r2SCAN ΔSCF on r2SCAN+rVV10 geometries gives an S atom (in ClOS; bonded to O and Cl, and to O of the surface; accepting an H bond from O) of reacted SOCl2 (split into ClO2S (with O from the slab, on Hf) and Cl (on Hf)) on amorphous HfO₂ bearing 6.7 OH groups per square nanometer (adsorbed at a surface density of 0.84 × 10¹⁴ per cm²) (remark: its lab check passed, but had no case like this; one small patch, and a learned potential made the glass; other products may be lower; less sure, as electrons probably drifted into a level that the hole pulls down) a S 2p3/2 binding energy (referenced to the vacuum level of the adsorbate-free surface, calibrated to one measured line) of 171.45 eV.

ωB97M-V//ωB97X-D3(BJ) predicts that the gas-phase dissociation MoO2(NEtMe)⁺ → MoO(NEtMe)⁺ + O (remark: not checked against measurements) has a D(0 K) of 5.50 eV.

DFT-HSE06 predicts that F on O's site next to interstitial H in α-quartz SiO2 in P3221 (charge +1, spin 1/2, about C1 symmetry, nucleus: O with 2 Si at 1.57 to 1.62 Å, 2.25 Å from the atom with the most spin) (remark: this charge is never the stable one) has a ¹⁷O HFC principal value Aii (lowest in magnitude) of -36.5 MHz, a ¹⁷O principal hyperfine coupling constant (middle by magnitude) of -36.8 MHz, a largest-magnitude principal value of the ¹⁷O hyperfine tensor of -65.9 MHz and a core-polarisation term of the isotropic ¹⁷O HFCC of 7.02 MHz.

PBE0-D3(BJ)/SMD//B3LYP-D4 predicts that the aqueous cleavage of the Si-O bond of Si(CH2NH2)(OH)2-OSiH3 (a cluster model of a low-k film or a silane's monolayer) by acid hydrolysis with H3O⁺ (3 extra explicit H2O, [etchant] = 1 M, associative pathway) (remark: this method missed its lab check) has a free energy of activation ΔG_act (25 °C, max. rise from reactants or any prior minimum) of 69.4 kJ/mol and a log10 of the pseudo-first-order Eyring rate constant per bond in s⁻¹ at 25 °C and 1 mol/L etchant of 0.6.